Relaxed structures from a DFT study of the etch step (*N)2(*NH)SiF + H2O(g) → (*N)2SiF(OH)···*NH2 (H2O adding across the Si-N back bond (to *NH)) on amorphous Si3N4 with 4.3 F and 4.3 NH per nm²

They can include metastable forms, forms that only their symmetry keeps from distorting, and reference structures, such as a clean host or a free molecule. Many lattices were held, and may come from another functional. Learned potentials proposed many of the starting structures, and made any amorphous part.

A slab (5 F, 20 H, 41 N, 1 O and 31 Si atoms), relaxed in r2SCAN+rVV10 with the first 39 atoms held:
98
Lattice="10.7284 0 0 0.5929 10.8538 0 0 0 22.5" pbc="T T F"
H 2.188 4.547 6
H 5.754 2.33 6.18
H 10.494 4.261 6.169
H 3.997 7.335 6.398
H 6.981 8.052 6.418
H 3.483 2.948 6.589
H 6.258 10.457 6.727
H 5.228 4.859 6.786
Si 1.007 4.577 6.898
H 1.956 8.568 7.009
H 10.335 1.802 7.179
N 3.734 6.919 7.282
Si 5.192 1.868 7.478
N 3.711 2.662 7.536
N 8.811 6.255 7.483
H 2.967 10.382 7.474
N 5.474 0.144 7.553
H 8.732 0.884 7.606
H 11.187 8.916 7.608
N 0.959 6.191 7.706
Si 7.428 7.49 7.714
N 8.138 0.096 7.828
Si 4.791 5.75 7.882
Si 2.231 7.385 7.867
N 10.335 8.554 8.019
N 1.193 3.546 8.275
Si 10.277 6.88 8.401
N 3.258 10.443 8.433
Si 10.619 2.415 8.501
N 6.178 6.616 8.522
Si 6.697 0.455 8.707
N 6.376 2.136 8.839
Si 2.889 3.427 8.774
Si 9.291 9.658 8.783
Si 8.696 4.95 8.914
N 7.897 8.588 8.904
N 9.094 3.269 8.985
N 3.942 4.813 9.137
N 2.371 7.853 9.543
Si 2.267 0.799 9.617
N 0.543 1.139 9.561
Si 3.482 9.262 9.637
Si 7.495 3.032 9.817
N 9.795 5.96 9.792
N 7.269 4.738 9.885
N 3.085 2.269 10.001
N 4.98 8.641 10.026
Si 6.64 8.916 10.037
Si 6.42 6.198 10.211
N 7.104 10.53 10.343
N 9.644 10.516 10.314
Si 3.924 5.099 10.827
N 3.419 10.565 10.812
Si 10.525 0.258 10.891
Si 1.955 7.072 11.11
N 7.059 7.577 11.067
N 5.008 6.294 11.237
N 2.295 5.341 11.28
N 7.788 2.444 11.421
Si 10.016 5.755 11.461
Si 8.425 10.332 11.517
Si 3.66 2.457 11.629
N 4.643 3.807 11.641
Si 4.69 7.946 11.637
N 0.96 9.683 11.62
N 11.096 7.058 11.745
N 10.496 4.111 11.829
N 3.027 7.997 12.146
N 4.75 1.27 12.209
Si 9.422 2.745 12.235
N 10.482 1.361 12.255
Si 1.429 4.244 12.34
Si 4.39 10.703 12.254
Si 10.634 8.572 12.44
N 8.952 8.86 12.373
Si 6.463 1.745 12.492
N 8.707 6.024 12.536
Si 7.917 7.511 12.507
N 2.209 2.708 12.565
H 4.991 4.092 12.551
N 5.279 9.269 12.61
N 7.383 0.387 12.895
Si 2.131 9.359 12.856
Si 1.27 1.4 13.202
H 8.632 5.405 13.333
N 2.936 10.841 13.321
H 5.494 9.165 13.599
F 6.304 2.786 13.688
F 8.98 3.05 13.736
F 1.405 4.932 13.784
F 7.034 7.559 13.837
H 7.878 10.71 13.751
N 0.861 8.789 13.88
H 0.965 8.088 14.601
F 0.815 1.769 14.674
H 4.177 10.72 15.047
O 5.075 10.434 15.285
H 5.217 10.737 16.187

A slab (5 F, 20 H, 41 N, 1 O and 31 Si atoms), relaxed in r2SCAN+rVV10 with the first 39 atoms held:
98
Lattice="10.7284 0 0 0.5929 10.8538 0 0 0 22.5" pbc="T T F"
H 2.188 4.547 6
H 5.754 2.33 6.18
H 10.494 4.261 6.169
H 3.997 7.335 6.398
H 6.981 8.052 6.418
H 3.483 2.948 6.589
H 6.258 10.457 6.727
H 5.228 4.859 6.786
Si 1.007 4.577 6.898
H 1.956 8.568 7.009
H 10.335 1.802 7.179
N 3.734 6.919 7.282
Si 5.192 1.868 7.478
N 3.711 2.662 7.536
N 8.811 6.255 7.483
H 2.967 10.382 7.474
N 5.474 0.144 7.553
H 8.732 0.884 7.606
H 11.187 8.916 7.608
N 0.959 6.191 7.706
Si 7.428 7.49 7.714
N 8.138 0.096 7.828
Si 4.791 5.75 7.882
Si 2.231 7.385 7.867
N 10.335 8.554 8.019
N 1.193 3.546 8.275
Si 10.277 6.88 8.401
N 3.258 10.443 8.433
Si 10.619 2.415 8.501
N 6.178 6.616 8.522
Si 6.697 0.455 8.707
N 6.376 2.136 8.839
Si 2.889 3.427 8.774
Si 9.291 9.658 8.783
Si 8.696 4.95 8.914
N 7.897 8.588 8.904
N 9.094 3.269 8.985
N 3.942 4.813 9.137
N 2.371 7.853 9.543
Si 2.215 0.775 9.627
N 0.49 1.081 9.589
Si 3.514 9.247 9.633
Si 7.537 2.998 9.77
N 9.812 5.942 9.783
N 7.282 4.705 9.915
N 3.064 2.234 10.008
N 5.037 8.673 10.092
Si 6.731 8.96 10.141
Si 6.469 6.208 10.214
N 7.027 10.667 10.303
N 9.587 10.415 10.409
Si 3.978 5.048 10.844
N 3.306 10.508 10.831
Si 10.52 0.105 10.96
N 8.134 2.137 11.147
Si 1.939 7.022 11.116
N 7.182 7.574 11.102
N 5.061 6.263 11.242
Si 7.731 0.417 11.253
N 2.343 5.297 11.295
Si 10.014 5.652 11.439
Si 3.664 2.381 11.645
N 4.663 3.713 11.618
Si 4.677 7.895 11.655
N 10.571 4.023 11.755
N 11.08 6.941 11.805
N 0.854 9.538 11.795
Si 9.54 2.654 12.112
N 3.017 7.933 12.151
N 10.524 1.246 12.304
Si 1.472 4.184 12.339
Si 4.215 10.574 12.304
N 4.566 1.117 12.357
H 5.224 3.916 12.437
N 8.63 5.764 12.449
N 2.216 2.635 12.592
Si 7.869 7.264 12.618
Si 10.635 8.36 12.683
N 5.222 9.203 12.664
N 7.29 0.277 12.928
Si 2.095 9.229 12.96
N 8.996 8.444 13.063
H 8.634 5.133 13.243
Si 1.281 1.325 13.258
H 8.616 9.329 13.395
N 2.854 10.723 13.395
H 8.058 0.545 13.548
Si 5.861 1.074 13.478
F 8.924 2.982 13.556
H 5.413 9.071 13.653
F 1.393 4.865 13.783
F 6.774 7.151 13.779
F 6.168 2.59 13.867
N 0.966 8.565 14.041
F 0.816 1.741 14.715
H 1.13 7.856 14.74
O 5.439 0.278 14.836
H 4.715 0.632 15.36

A slab (5 F, 20 H, 41 N, 1 O and 31 Si atoms), relaxed in r2SCAN+rVV10 with the first 39 atoms held:
98
Lattice="10.7284 0 0 0.5929 10.8538 0 0 0 22.5" pbc="T T F"
H 2.188 4.547 6
H 5.754 2.33 6.18
H 10.494 4.261 6.169
H 3.997 7.335 6.398
H 6.981 8.052 6.418
H 3.483 2.948 6.589
H 6.258 10.457 6.727
H 5.228 4.859 6.786
Si 1.007 4.577 6.898
H 1.956 8.568 7.009
H 10.335 1.802 7.179
N 3.734 6.919 7.282
Si 5.192 1.868 7.478
N 3.711 2.662 7.536
N 8.811 6.255 7.483
H 2.967 10.382 7.474
N 5.474 0.144 7.553
H 8.732 0.884 7.606
H 11.187 8.916 7.608
N 0.959 6.191 7.706
Si 7.428 7.49 7.714
N 8.138 0.096 7.828
Si 4.791 5.75 7.882
Si 2.231 7.385 7.867
N 10.335 8.554 8.019
N 1.193 3.546 8.275
Si 10.277 6.88 8.401
N 3.258 10.443 8.433
Si 10.619 2.415 8.501
N 6.178 6.616 8.522
Si 6.697 0.455 8.707
N 6.376 2.136 8.839
Si 2.889 3.427 8.774
Si 9.291 9.658 8.783
Si 8.696 4.95 8.914
N 7.897 8.588 8.904
N 9.094 3.269 8.985
N 3.942 4.813 9.137
N 2.371 7.853 9.543
Si 2.265 0.796 9.619
N 0.54 1.138 9.563
Si 3.485 9.261 9.637
Si 7.496 3.038 9.811
N 9.795 5.958 9.792
N 7.266 4.74 9.875
N 3.085 2.267 9.999
N 4.979 8.632 10.025
Si 6.638 8.909 10.041
Si 6.421 6.199 10.211
N 9.636 10.509 10.315
N 7.097 10.527 10.361
Si 3.929 5.094 10.828
N 3.427 10.564 10.809
Si 10.52 0.249 10.889
Si 1.957 7.066 11.108
N 7.069 7.571 11.065
N 5.01 6.291 11.241
N 2.301 5.334 11.279
N 7.791 2.476 11.418
Si 10.017 5.753 11.46
Si 8.419 10.301 11.522
Si 3.659 2.45 11.626
N 4.648 3.798 11.643
Si 4.68 7.942 11.639
N 0.962 9.675 11.612
N 11.101 7.048 11.745
N 10.501 4.11 11.829
N 3.02 7.991 12.145
N 4.756 1.263 12.201
Si 9.43 2.755 12.22
N 10.466 1.351 12.255
Si 1.436 4.241 12.343
Si 4.383 10.695 12.265
Si 10.642 8.561 12.436
N 8.963 8.846 12.37
Si 6.464 1.751 12.457
N 8.705 6.014 12.532
Si 7.917 7.503 12.512
N 2.208 2.701 12.561
H 4.98 4.089 12.558
N 5.266 9.257 12.61
N 7.316 0.339 12.9
Si 2.13 9.362 12.858
Si 1.271 1.391 13.204
H 8.653 5.413 13.346
N 2.93 10.843 13.308
H 5.483 9.165 13.603
H 7.974 0.371 13.674
F 6.326 2.746 13.696
F 8.974 3.014 13.729
F 1.408 4.929 13.784
F 7.026 7.545 13.831
N 0.856 8.796 13.876
H 0.952 8.128 14.628
H 6.732 10.595 14.56
F 0.791 1.775 14.662
O 6.064 10.278 15.186
H 5.077 0.216 15.565
